(101)-oriented α-cristobalite SiO2 with a single-silanol surface concentration of 4.9 × 10¹⁴ cm⁻², Cl atom (in BClH2N; bonded to B) of the adsorbed product of the step O-BCl2* + NH3 → O-BCl(NH2)* + HCl (earlier: BCl3 binds at O-H and loses Cl as HCl), θ = 0.61 nm⁻²; HSE06 ΔSCF on r²SCAN+rVV10 geometries (remark: not checked against measurements; the product may have lower forms); Cl 2p3/2 XPS chemical shift referenced to the Cl atom bonded to B in the free BCl3 molecule -1.06 eV
0.25 ML O(hcp)/Ru(0001)-(2×2), Cl atom (bonded to Ti, and to Ru of the surface; one of 2 alike) of intact adsorbed TiCl4, θ = 0.99 nm⁻²; RPBE ΔSCF on r²SCAN+rVV10 geometries (remark: not checked against measurements; partly dissociated, with a bond stretched by over 18%; at best metastable, as a reacted form is lower; a bond of the surface opens); Cl 2p3/2 binding energy plus the adsorbate-free surface's work function minus the 2p3/2 binding energy of Cl bonded to Ti in gaseous TiCl4 -2.62 eV
clean (-111)-oriented monoclinic HfO2 surface, Cl atom (in Cl2Hf; bonded to Hf, and to Hf of the surface) of the adsorbed product of the step HfCl3* → HfCl2* + Cl* (earlier: HfCl4 dissociates at its bond to Cl), θ = 0.76 nm⁻²; r²SCAN ΔSCF on r²SCAN+rVV10 geometries (remark: not checked against measurements; the product may have lower forms); Cl 2p3/2 XPS chemical shift referenced to the Cl atom bonded to Hf in the free HfCl4 molecule -2.37 eV; initial-state contribution to the Cl 2p3/2 core-level shift relative to Cl bonded to Hf in gas-phase HfCl4 -1.14 eV; final-state term of ΔBE(Cl 2p3/2) vs. gas-phase HfCl4 (reference Cl bonded to Hf) -1.23 eV